DFT results

| Compound | Space group | Theory | Formation energy [eV/atom] |
|---|---|---|---|
| LiLaF4 | #38 | r2SCAN meta-GGA | -3.9 |
| YSCl | #59 | r2SCAN+D4 | -2.5 |
| ScReC2 | #166 | r2SCAN meta-GGA | -0.3 |
| MoBeB | P63/mmc | DFT (PBEsol) | -0.4 |
| KAuTe2 | #127 | r2SCAN+rVV10 | -0.6 |
| half-Heusler TaIrSn | - | r2SCAN+rVV10 | -0.6 |
| CaSiH | #63 | r2SCAN+rVV10 | -0.5 |
| PbDy2Si2S8 | #15 | r2SCAN meta-GGA | -1.4 |
| ErSI | R-3m | r2SCAN+rVV10 | -2.0 |
| Ti2Bi2N | P-3m1 | r2SCAN meta-GGA | -0.8 |
| Sr5LaAlSi5 | #38 | r2SCAN meta-GGA | -0.5 |
| Sc2RuZn | Fm-3m | r2SCAN meta-GGA | -0.5 |